At the r2SCAN+U level, Mo2NiTlO8 [P-3m1, no. 164] shows a distance to the next valence band of its spin of 0.93 eV.

At the r2SCAN+U level, MnSrO2Cl [Cmcm, no. 63] shows a distance to the next valence band of its spin of 0.00 eV.

At the r2SCAN+U level, Mn2K3Cl2F5 [I4/mmm, no. 139] shows a distance to the next valence band of its spin of 0.00 eV.

According to r2SCAN+rVV10, Y6CoCl10 [P-1] has a distance to the next valence band of its spin of 0.12 eV.

According to r2SCAN+U, MnKCl3 [P4/mbm, no. 127] has a distance to the next valence band of its spin of 0.00 eV.

According to r2SCAN+U, Co2Ti3Sb(PO4)6 [P1] has a distance to the next valence band of its spin of 1.11 eV and a distance to the valence top of the other spin of 1.14 eV.

At the r2SCAN level, Eu2OsH6 [Fm-3m] shows a distance to the next valence band of its spin of 0.00 eV and a distance to the valence top of the other spin of 2.38 eV.

At the r2SCAN+rVV10 level, FeCu3Tl2Te4 [C222, no. 21] shows a distance to the next valence band of its spin of 0.04 eV.

According to r2SCAN+U, WCrMnO6 [P-1, no. 2] has a distance to the next valence band of its spin of 0.02 eV.

At the r2SCAN+U level, CoCrO3 [R-3] shows a distance to the next valence band of its spin of 0.27 eV.

According to r2SCAN, CrLaPoO6 [P-31c, no. 163] has a distance to the next valence band of its spin of 0.00 eV.

At the r2SCAN+U level, VMg3K4F12 [Im-3m, no. 229] shows a distance to the next valence band of its spin of 0.00 eV.

According to r2SCAN+U, MgCo3O13P3 [P-1, no. 2] has a distance to the next valence band of its spin of 0.01 eV.

According to r2SCAN, Sr2DyRuO6 [P21/c] has a distance to the next valence band of its spin of 0.14 eV.

At the r2SCAN+rVV10 level, Mn3Rb2S4 [Ibam, no. 72] shows a distance to the next valence band of its spin of 0.18 eV.

According to r2SCAN+U, vanadomalayaite (VCaSiO5) has a distance to the next valence band of its spin of 0.07 eV.

According to r2SCAN+U, Zn2MnWO6 [P21/c] has a distance to the next valence band of its spin of 0.00 eV.

According to r2SCAN+U, PdNiY2O6 [P21/c, no. 14] has a distance to the next valence band of its spin of 0.00 eV.

At the r2SCAN+U level, Sr2Fe2P3O12F2 [P-1, no. 2] shows a distance to the next valence band of its spin of 0.00 eV.

At the r2SCAN+U level, monoclinic MnGeO3 shows a distance to the next valence band of its spin of 0.07 eV.

According to r2SCAN+rVV10, OsICl6 [C2/m] has a distance to the next valence band of its spin of 0.26 eV.

According to r2SCAN+U, NpNiCeO6 [P-31c, no. 163] has a distance to the next valence band of its spin of 0.00 eV and a distance to the valence top of the other spin of 0.22 eV.

According to r2SCAN, CrInMgS4 [Imma, no. 74] has a distance to the next valence band of its spin of 0.04 eV.

According to r2SCAN+U, MnCa2SbO6 [P-1, no. 2] has a distance to the next valence band of its spin of 0.02 eV.